First-principles data

crystal	case	method	remark	quadrupole coupling eQVzz/h of ⁹¹Zr [MHz]	net spin on the atom (in its Voronoi cell) [electrons]
monoclinic zirconium dioxide	S substitutional on O (S_O), charge +3, spin 1/2, on the O site with 3 Zr at a mean 2.09 Å, about C1 symmetry, nucleus: Zr with 7 O at 2.02 to 2.38 Å, 3.46 Å from the atom with the most spin	PBEsol on HSE06 geometries	this charge is never the stable one	35.0	0.010